DFT results

Ti3Te2 in I4/mmm, nanosheet, N = 3 layers; r2SCAN+rVV10; near-Fermi-level density of states (DOS, window half-width ≈ 0.2 eV): 0.742 states/eV per atom
Mg6Pt5Ag, thin (001)-oriented layer, t_film ≈ 14 Å, surface ∥ parent {101}_tet; HSE; near-Fermi-level density of states (DOS, window half-width ≈ 0.2 eV): 0.233 states/eV per atom
rock-salt thulium monoarsenide in Fm-3m, (110) facet, film 6.1 angstroms in thickness; PBEsol+SOC (remark: doubtful); near-Fermi-level density of states (DOS, window half-width ≈ 0.2 eV): 4.678 states/eV per atom
CaPtAs in P-6m2, (11-20) facet, film 6.3 angstroms in thickness; GGA-PBEsol; near-Fermi-level density of states (DOS, window half-width ≈ 0.2 eV): 0.371 states/eV per atom